Simulation summary

According to r2SCAN meta-GGA, TaCuGa2 (P4/mmm) has a density of 10.95 g/cm³, an energy above competing phases of 41 meV/atom, a cohesive energy of 4.58 eV/atom and a states at Fermi level of 0.20 per eV per atom.
At the r2SCAN meta-GGA level, La5Ir2O12 (C2/m) shows a density of 7.20 g/cm³, an energy above competing phases of -24 meV/atom and a cohesive energy of 6.39 eV/atom.
According to r2SCAN meta-GGA, Rb4InHf2SnTaO12 (P3m1) has a density of 7.23 g/cm³ and an energy above competing phases of 38 meV/atom.
According to r2SCAN meta-GGA, V12C7 (R3m) (no spin) has a density of 5.83 g/cm³, a cohesive energy of 6.30 eV/atom and a states at Fermi level of 0.533 per eV per atom.
At the r2SCAN+rVV10 level, PbBi25MnThSe18S3 (P1) shows a density of 8.04 g/cm³, a cohesive energy of 3.16 eV/atom and a states at Fermi level of 0.141 per eV per atom.
At the r2SCAN meta-GGA level, Mn8TaSi7N16 (I-4) shows a density of 5.00 g/cm³, an energy above competing phases of 48 meV/atom and a cohesive energy of 5.46 eV/atom.
At the HSEsol level, Cu12Hg5BeSn6Se18S6 (P1) shows a density of 6.26 g/cm³ and an energy above competing phases of 18 meV/atom.
According to r2SCAN meta-GGA, Pd13Be11Ga2 (Cmmm) has a density of 8.85 g/cm³, a cohesive energy of 4.44 eV/atom and a states at Fermi level of 0.361 per eV per atom.
At the r2SCAN+rVV10 level, MgBeB6 (Imma) shows a density of 2.39 g/cm³, an energy above competing phases of 199 meV/atom, a cohesive energy of 5.39 eV/atom and a states at Fermi level of 0.07 per eV per atom.
According to r2SCAN meta-GGA, Cr3N4 (P-6m2) has a density of 6.16 g/cm³, an energy above competing phases of 313 meV/atom, a cohesive energy of 4.66 eV/atom and a states at Fermi level of 0.11 per eV per atom.
According to r2SCAN meta-GGA, Ir3Pd13Sb16 (P-3m1) has a density of 9.92 g/cm³, an energy above competing phases of 45 meV/atom, a cohesive energy of 4.00 eV/atom and a states at Fermi level of 0.41 per eV per atom.
According to r2SCAN meta-GGA, ordered Na0.125Li1.875O (R3m) has a density of 2.09 g/cm³ and a cohesive energy of 3.89 eV/atom.
According to r2SCAN+rVV10, Sr4Bi2O (I4/mmm) has a density of 5.39 g/cm³, an energy above competing phases of 317 meV/atom and a cohesive energy of 3.65 eV/atom.
According to r2SCAN meta-GGA, BaSr2Mn2O6(SeO3) (P21) has a density of 5.04 g/cm³, an energy above competing phases of 105 meV/atom and a cohesive energy of 5.02 eV/atom.
According to rev-vdW-DF2, Bi2Te2S (P-3c1) has a density of 7.06 g/cm³ and an energy above competing phases of 13 meV/atom. Experimentally, Bi2Te2S (tetradymite, R-3m) has a density of 7.332 g/cm³ (natural mineral).
At the r2SCAN meta-GGA level, Ta2MoSi (P42/n) shows a density of 12.40 g/cm³, a cohesive energy of 6.95 eV/atom and a states at Fermi level of 0.451 per eV per atom.